Computed values

- Zn_Si near the a-SiO₂/a-InGaZnO₄ interface, 0.8 Å from interface 2 in a-SiO₂, coordinated by 4 O: r2SCAN (remark: one site in one model; shallow levels aren't counted; includes a wider rearrangement of the stack) energetically favored charge state with the Fermi level at the top of the valence band of amorphous InGaZnO₄ 0.00 e, stable defect charge for the Fermi level at the bottom of the conduction band of amorphous InGaZnO₄ -2 e